First-principles data

La2PbZrO6 (R-3); GGA-PBEsol; c13 43.38 GPa; c33 116.4 GPa; c44 38.63 GPa; νH 0.297; longitudinal wave velocity of the polycrystalline aggregate 4.724 km/s; speed of sound (shear waves, polycrystal) 2.540 km/s